- rhombohedral Cs2LuScTe4 (space group R-3m), 2/2 superlattice: PBEsol hole mass (harmonic mean over directions) 0.296 m_e
- Nb2ZrTiSi4 (space group Pm): SevenNet-0 (machine-learned potential) elastic Debye temperature 420.2 K
- WPtRhCo (space group Ama2), 1 + 1 superlattice: rev-vdW-DF2 density of states within about 0.4 eV of the Fermi level 0.870 states/eV per atom, spin polarisation near the Fermi level -10.25 %, largest spin moment on one atom 0.800 μB
- orthorhombic CdTiAlGa (space group Pmmm), 3/3 superlattice: r²SCAN volume 16.7 Å³ per atom
- tetragonal Mg4Ru2CuAg (space group P4/mmm), 1/1 superlattice: r²SCAN density 6.318 g/cm³, mean distance to the nearest neighbour 2.714 Å, lattice constant a 4.247 Å, lattice constant c 6.859 Å, mean distance from Cu to its 12 nearest neighbours 2.800 Å, mean distance from Ag to its 12 nearest neighbours 2.842 Å
- orthorhombic La2Y2Mg2AlGa (space group Pma2), 2/2 superlattice: revTPSS density of states within about 0.4 eV of the Fermi level 0.794 states/eV per atom
- rhombohedral NaTaO3 (space group R3c): HSE06 density 7.058 g/cm³, mean distance to the nearest neighbour 2.032 Å, lattice constant a 5.490 Å, lattice constant c 13.62 Å, mean distance from Na to its 6 nearest neighbours 2.528 Å; vs lab value: NaTaO3 (perovskite type, Pnma): density 7.119 g/cm³ (X-ray cell volume)
- NiAgIn4 (space group P4/nbm), 1 + 1 superlattice: HSE12s calculated band gap 0.00 eV
- tetragonal NiPdB (space group P4/nbm), 2/2 superlattice: r²SCAN calculated band gap 0.00 eV
- beta-V2N: HSE06 calculated band gap 0.00 eV
- HfTaTe2Se2 (space group Cm): rVV10 formation energy -0.72 eV per atom
- tetragonal SnWO4 (space group I4_1md): PBEsol density of states within about 0.4 eV of the Fermi level 0.432 states/eV per atom
- Cd2Mg4S2Te3Se (space group Cm): PBEsol electron effective mass 0.14 electron masses
- VSe2H, ultrathin sheet, 180°-twisted bilayer, Se-on-H stacking: HSE06+D3 ionization energy 5.99 eV
- rhombohedral Sc2GeTe (space group R-3m): r²SCAN calculated band gap 0.00 eV
- orthorhombic CrWMn2O8 (space group Amm2), 1/1 superlattice: MACE-MPA-0 (machine-learned potential) volume 14.7 Å³ per atom